{"formula": "the reaction AlH(N(CH3)2)* → AlH* + N(CH3)2* on Mo(110)", "xc": "harmonic transition-state theory on RPBE//rev-vdW-DF2", "remark": "the barrier may be far too high, as the path may not begin at the reactant's lowest pose", "base-10 logarithm of the per-site reverse rate constant in s⁻¹ at 300 °C and unit coverages": 8.1}
{"formula": "the reaction HCl* → Cl* + H* on Ir(111)", "xc": "harmonic transition-state theory on RPBE//rev-vdW-DF2", "base-10 logarithm of the per-site reverse rate constant in s⁻¹ at 300 °C and unit coverages": 4.8, "log₁₀ of the surface reaction probability per collision from the gas phase at 300 °C": -4.4}